TiAg₂O₃ (C2/m) | r²SCAN with independent particles and HSE06's gap, at long wavelengths | long-wave birefringence by independent particles: 0.034 | long-wave refractive index by independent particles: 2.44